Calculated properties

[TPSS] Ni2Ir3CoSi3 (space group P3m1, No. 156): total magnetic moment per atom = 0.20 Bohr magnetons per atom
[DFT-r2SCAN] Fe2SrGeO6 (space group P4/mmm, No. 123), at 2 GPa: total magnetic moment per atom = 0.75 Bohr magnetons per atom
[DFT-PBE] CoRhAs (space group Pnma, No. 62), +2.4% [010] uniaxial strain: total magnetic moment per atom = 0.13 Bohr magnetons per atom
[vdW-DF-cx] Ni3PdPt2Fe2 (space group Pmm2, No. 25), -4.5% [001] uniaxial strain: total magnetic moment per atom = 1.14 Bohr magnetons per atom
[rSCAN] Al2Mo (space group Fm-3m), on the lattice of Al2Cu (remark: doubtful): total magnetic moment per atom = 0.38 Bohr magnetons per atom
[DFT-PBE] TiN (space group P-6m2): total magnetic moment per atom = 0.24 Bohr magnetons per atom
[DFT-r2SCAN] SnRuBa2O6 (space group P4/mmm, No. 123) (remark: doubtful): total magnetic moment per atom = 0.20 Bohr magnetons per atom
[DFT-PBE] spinel Cr2ZnO4, biaxially strained by +2.4% in the (001) plane (remark: not the ground state): total magnetic moment per atom = 0.86 Bohr magnetons per atom